vdW-DF-C09 predicts that rhombohedral YNiCuZn [R3m] has a DOS within ~0.2 eV of E_F of 0.557 states/eV per atom and a mean Fermi speed of 5.264 10⁵ m/s. r²SCAN predicts that rhombohedral NaGeP [R3m] has a volume of 22 Å³ per atom. SCAN+rVV10 predicts that tetragonal MgSc2Ni [P4/mmm] has a volume of 19 Å³ per atom. optPBE-vdW predicts that tetragonal WZnAl2 [I-4m2] has a formation enthalpy of -0.1 eV per atom. GGA-PBEsol gives tetragonal SrAg2GaSn [I4mm] a ρλ figure of merit for c-axis transport of 11.04 10⁻¹⁶ Ω m². HISS gives NbPt4 [I4/m] a C33 of 387.8 GPa, a C44 of 123.3 GPa, an isotropic Poisson ratio (VRH) of 0.351, a longitudinal wave velocity of the polycrystalline aggregate of 4.646 km/s, a v_t (polycrystal) of 2.228 km/s and a Debye temperature from elastic constants of 300.3 K. WC predicts that trigonal Mg6IrAg2 [P-3m1] (on the lattice of Mg6IrRh2) has a DOS within ~0.2 eV of E_F of 0.348 states/eV per atom. HSE predicts that trigonal MgLaCuP2 [P3m1] has an average electron effective mass of 0.50 m₀. GGA-PBEsol predicts that triclinic MnAs4 [P-1] has a DOS within ~0.4 eV of E_F of 0.380 states/eV per atom and a maximum zone-centre phonon frequency ω_max of the modelled cell of 323.6 1/cm. GGA-PBEsol gives Sn4SiGe5 [R3m] (remark: without LO-TO splitting) an ω_max(Γ) of 355 1/cm. r2SCAN+SOC gives tetragonal Pt3Si [I4/mcm] a DOS within ~0.4 eV of E_F of 0.329 states/eV per atom. vdW-DF-cx predicts that monoclinic Au2GeS3 [Cc] (remark: doubtful: the gap is so narrow that the bands may be inverted) has an average electron effective mass of 0.16 m₀. DFT-LDA gives monoclinic SnBr2 [C2/m] (+1.5% uniaxial strain along [100]) a lowest zone-center optical phonon frequency (negative if imaginary) of 26.61 1/cm. GGA-PBEsol gives Zn5S3SeTe [Imm2] a volume of 21 Å³ per atom. r²SCAN gives orthorhombic KSnH [Ama2] (-2% biaxial strain in the (001) plane) a strain-induced change in total energy of 2.710 meV atom⁻¹ and an average in-plane stress (tensile positive) of -0.792 GPa. DFT-LDA gives tetragonal CuAlCl4 [I-4] a lowest zone-center optical phonon frequency (negative if imaginary) of 70.50 1/cm.